Computed values

Task: estimate the optB88-vdW//rev-vdW-DF2 result for the reaction SiH4* + Cl* → SiH3* + HCl* on Ni-terminated δ-Ni2Si(100) (axes b < a < c) precovered with 5.7 Cl per nm² (slab area 1.05 × 10⁻¹⁴ cm² per cell) (remark: not checked against measurements; an adsorbed state may be short-lived).
Answer: ΔE_rxn (species adsorbed separately) 0.31 eV

Task: estimate the DFT-HSE06 result for V_C near the interface in SiO2/4H-SiC model 3, with SiO2 on both polar faces (SiC side of interface 1 between Si-face 4H-SiC(0001) and SiO2, depth 1.2 Å, site with bonds to 4 Si) (remark: one site in one model).
Answer: net spin magnetic moment in charge state 0 0.00 μB and shortest Si-Si distance across the vacancy in charge state 0 2.62 Å

Task: estimate the RPBE ΔSCF on r²SCAN+rVV10 geometries result for an I atom (bonded to Ti, and to Ir of the surface) of intact adsorbed TiI4 on bare (111)-oriented iridium surface (adsorption density 0.98 nm⁻²) (remark: its lab check passed, but had no case like this; partly dissociated, with a bond stretched by over 18%; at best metastable, as a reacted form is lower).
Answer: I 3d5/2 core-level binding energy relative to EF (calibrated against one experimental peak) 619.51 eV

Q: What does r²SCAN ΔSCF give for an O atom (neighbours Ga at 1.83 Å (which has 4 O), Zn at 1.96 Å (4 O), Zn at 1.99 Å (4 O), Zn at 2.44 Å (5 O)) in a-GaZnO (Ga:Zn = 1:5) (quenched, defect-free, sample ID 7) (remark: not checked against measurements; a learned potential made the glass)?
A: The oxygen 1s core-level binding energy minus its mean value in the film without defects is -0.06 eV.